Calculated properties

Formula, System, Functional, Remark, "Relaxation volume (charge +1, Fermi level at the valence band top) [Å³]", "Relaxation volume (charge +1, Fermi level at the conduction band bottom) [Å³]", "Slope of the formation energy with tensile biaxial strain in the (001) plane (charge +1, Fermi level at the valence band top) [meV/%]", "Slope of the formation energy with tensile strain under uniaxial stress along [110] (charge +1, Fermi level at the valence band top, minimum over orientations) [meV/%]", "Slope of the formation energy with tensile strain under uniaxial stress along [110] (charge +1, Fermi level at the valence band top, maximum over orientations) [meV/%]"
beta-carborundum, "Ni substituting for Si (Ni_Si), most favourable atomic arrangement for each defect charge", DFT-HSE06, not checked against measurements, 0.6, 0.2, -12, -32, 19